DFT results

Calculations on ThCr2Si2-type BaRu₂As₂ ((001) biaxial strain, ε_∥ = -2.25%, ε_⊥ = 0) with DFT (PBEsol) yield a mean density of states in a window of roughly ±0.2 eV centred on E_F of 0.407 states/eV per atom.